DFT results

1. elementary step SiI2* → SiI* + I* at the Si/Ti-terminated (0001) surface of Ti5Si3: r2SCAN+rVV10//rev-vdW-DF2 (remark: the same calculation in rev-vdW-DF2 missed its lab check; run without spin, with rev-vdW-DF2's change with spin added; the program warned about an electronic state; further bonds break past the saddle) forward activation barrier from the adsorbed reactant 1.09 eV, transition-state level on the energy profile, with the gas-phase reactant as zero -3.15 eV
2. RhAl (Pm-3m), stretched along [100], otherwise unconstrained: r²SCAN (remark: past the first instability in r2SCAN) separation of the neighboring rhodium atoms pulled apart most under tensile loading to 27.5% strain 3.795 angstrom, separation of the neighboring rhodium atoms pulled apart most under tensile loading to 30% strain 3.869 angstrom, separation of the neighboring rhodium atoms pulled apart most under tensile loading to 32.5% strain 3.944 angstrom, separation of the neighboring rhodium atoms pulled apart most under tensile loading to 35% strain 4.018 angstrom, separation of the neighboring rhodium atoms pulled apart most under tensile loading to 37.5% strain 4.093 angstrom, separation of the neighboring rhodium atoms pulled apart most under tensile loading to 40% strain 4.167 angstrom
3. SiH3SiHSiH3 adsorbed on the Co/Si-terminated (100) surface of CoSi at an acetylacetonate precoverage of 2.6 nm⁻², 1.56 nm² cell, acac: acetylacetonate: RPBE//rev-vdW-DF2 (remark: the same calculation in rev-vdW-DF2 missed its lab check on clean surfaces) formation energy relative to SiH4(g) and H2(g) -0.16 eV
4. an extra Au atom in fluorosilicate glass (SiOF) with 7% F, mean over cells' lowest sites: PBEsol on r2SCAN geometries (remark: not checked against measurements; the glass is a bond-switching model) (+/0) CTL above the VBM 3.17 eV, (0/-) CTL above the VBM 3.30 eV
5. one chlorine atom introduced into the amorphous TaC structure, in one cell, at the most stable site, with nearby atoms Ta 2.57, Ta 2.57, Ta 2.60, Ta 2.61, C 2.84, C 2.90 Å away, without zero-point energy: r²SCAN (remark: not checked against measurements; the glass itself settled at a site, which makes this unsure; a most stable site has a host atom moved to another place, and a lower one may have been missed; a learned potential made the glass) solution energy E_sol at the lowest-energy site (per atom, referenced to Cl2 gas) -0.54 eV
6. Si(100)-(2×1) with coadsorbed NH2 and H (one pair per dimer, all NH2 along one edge of the dimer row), band of the rock of CH3 bonded to Si (the highest in wavenumber of 3 such; 3 modes per cell) at the reacting site after the step N-H* + SiMe3(NMe2) → N-SiMe3* + HNMe2, slab model with a cell area of 1.2 nm²: r2SCAN+rVV10 (remark: not checked against measurements; the product may have lower forms) IR intensity per cell from the dynamic dipole normal to the surface 43 km/mol
7. hydroxylated (001) surface of monoclinic HfO2 with 7.6 bridging OH groups per nm², surface Hf atom (bonded to 6 O, and to O of the adsorbate; 1.1 Å below the adsorbate-free surface's top heavy atom) beside intact adsorbed MeOH, at a coverage of 0.95/nm²: PBEsol ΔSCF on r2SCAN+rVV10 geometries (remark: its lab check passed, but had no case like this; less sure for a transition metal in a compound) Hf 4f7/2 binding energy shift relative to the substrate peak 0.06 eV
8. diamond (C), S-vacancy complex, N↑ − N↓ equivalent to 0 μB at q = 0 and 1 μB at q = -1: r²SCAN (remark: such values missed their lab check) energy released on relaxing charge state 0 from the equilibrium geometry of charge state -1 to its own 0.20 eV, Huang–Rhys factor in charge state 0, starting from the geometry of charge state -1 2.2, effective phonon energy at charge 0, 0/-1 configuration coordinate 91 meV, energy released on relaxing charge state -1 from the equilibrium geometry of charge state 0 to its own 0.20 eV, Huang–Rhys factor in charge state -1, starting from the geometry of charge state 0 2.1, effective phonon energy at charge -1, 0/-1 configuration coordinate 91 meV
9. clean (100) surface of copper, Cl atom (in Cl5Si2; bonded to Si, and to Cu of the surface; Cl-Si 2.17 Å, Cl-surface Cu 2.55 Å) of reacted Si2Cl6 (split into Cl5Si2 (on Cu) and Cl (on Cu)), at a coverage of 0.99/nm²: r2SCAN ΔSCF on r2SCAN+rVV10 geometries (remark: its lab check passed, but had no case like this; other products may be lower) Cl 2p3/2 BE (vs. EF, one-point calibration to experiment) 199.17 eV
10. Ru(EtCp)2 adsorbed on bare Si0.5Ge0.5(100), with buckled dimers (p(2×2)), coverage 0.82 per nm², intact: r2SCAN+rVV10 (remark: partly dissociated, with a bond stretched by over 18%; one random arrangement of the alloy) sum of the net atomic Bader charges over the adsorbate -0.55 e, ΔE_vac on adsorption -1.12 eV
11. bare InAs(110), recoil ejection of As from the surface, kick along the outward normal to the As atom, which has 3 As-In bonds to the surface and is outermost, 1.57 nm² cell at 0 K: r²SCAN (remark: not checked against measurements) ΔE for removal of neutral As to infinity (all atoms frozen) 5.05 eV
12. amorphous mixed oxide of indium, gallium and zinc in the atomic proportions 1:1:2, Ga atom (neighbours O at 1.89, 1.94, 1.99 and 2.00 Å; H at 1.66 Å; nearest metal Zn at 3.14 Å; 1.66 Å from the defect) at an O vacancy with one H 2.2 Å away (charge -1; as H on metal; the missing O was bonded to 2 Ga and 1 Zn; the metals nearest to the vacant site are Ga at 1.6 Å, Zn at 1.7 Å, Ga at 2.7 Å, Zn at 3.1 Å and Zn at 3.2 Å): LAK ΔSCF on r2SCAN geometries (remark: not checked against measurements; a learned potential made the glass; metals trap two of the electrons, and in HSE06 such forms are almost never as stable as charge +1; includes a lasting rearrangement of the glass; without the cell's charged background, about 0.2 eV higher per unit of positive charge) Ga 2p XPS binding energy shift vs. the mean over Ga atoms in the defect-free film -0.13 eV